First-principles data

Compound & Space group & Case & Method & Remark & Static dielectric constant & lab value \\
\hline
chalcopyrite InLiSe$_{2}$ & I$\bar{4}$2d & - & PBEsol & - & 9.0 & InLiSe2 (orthorhombic, Pna21): static permittivity = 8.5 \\
AlAuSeS & P$\bar{1}$ & - & r2SCAN & - & 12.7 & - \\
Al$_{2}$AgCuBr$_{8}$ & C2 & - & r²SCAN+D4 & - & 4.8 & - \\
NbLaCa$_{2}$O$_{6}$ & R3 & at 4 GPa & PBEsol & - & 20.0 & NbLaCa2O6 (P21/c) at ambient pressure: static permittivity = 23 (ceramic, at microwave frequency) \\
KGaGeSeS3 & P1 & - & PBEsol & - & 8.2 & - \\
NaRhS2 & R-3m & - & PBEsol & doubtful & 14.9 & - \\
InLi$_{2}$RbCl$_{6}$ & R$\bar{3}$ & - & r²SCAN+D3(BJ)-ATM & - & 6.3 & - \\
CdBaOSe & P6$_{3}$mc & +0.75% equibiaxial strain in (0001) & r2SCAN & - & 11.3 & - \\
Be2Cd2Se3S & Cm & - & PBEsol & - & 10.0 & - \\
GaAsS4 & I-4 & on the lattice of InAsS4 & r²SCAN+D4 & - & 8.1 & - \\
YCd2SbO6 & R3 & - & PBEsol & - & 16.5 & - \\
ordered MgSe$_{0.5}$Te$_{0.5}$ & R$\bar{3}$m & - & PBEsol & doubtful & 21.1 & - \\
GaInMgTe$_{2}$S$_{2}$ & P1 & - & PBEsol & - & 10.9 & - \\
CsNaPH & P3m1 & - & r²SCAN+D4 & - & 9.1 & - \\
InYN$_{2}$ & I4$_{1}$/amd & - & PBEsol & doubtful: two programs disagree under PBEsol & 49.2 & - \\
PtPdNa$_{2}$P$_{2}$S$_{8}$ & Fmmm & - & r2SCAN & - & 7.8 & - \\
CsClF$_{6}$ & R$\bar{3}$ & -1.6% equibiaxial strain in (0001) & PBEsol & - & 8.8 & - \\
MgCaC$_{3}$ & Pmn2$_{1}$ & - & PBEsol & - & 12.8 & - \\
NaFrSe & P4/nmm & - & r2SCAN & - & 8.8 & - \\
LiNbO3-type TiZnO$_{3}$ & - & - & PBEsol & - & 37.3 & TiZnO3 (R-3): static permittivity = 21 (ceramic, microwave frequency) \\
Sr5Se4Te & Immm & +3.6% uniaxial strain along [001] & r2SCAN & - & 11.4 & - \\
Ga$_{3}$InMg$_{2}$O$_{8}$ & R$\bar{3}$m & - & PBEsol & - & 10.6 & - \\
Sr$_{2}$P$_{2}$O$_{7}$ & C2/m & - & PBEsol & - & 8.2 & Sr2P2O7 (α, Pnma): static permittivity = 7.1 (ceramic, microwave frequency) \\
Cs$_{2}$GeCl$_{5}$I & I4mm & +0.75% equibiaxial strain in (110) & PBEsol & doubtful & 7.8 & - \\